First-principles data

amorphous InGaZnO4 (cooled at 270 K/ps), O atom (neighbours In at 2.11 Å (which has 5 O), In at 2.25 Å (6 O), In at 2.27 Å (6 O), In at 2.39 Å (6 O)), defect-free, quenched sample 3, 1 eV broadening, energy scale calibrated to ZnO's measured peak by LAK with a full core hole on r2SCAN geometries (remark: not checked against measurements; a learned potential made the glass) → σ_peak (O K-edge absorption, 1st of 3 peaks) 1.14 Mb, σ_peak (O K-edge, 2nd of 3 peaks) 0.87 Mb, O K-edge absorption cross section at the 3rd of 3 peaks 0.37 Mb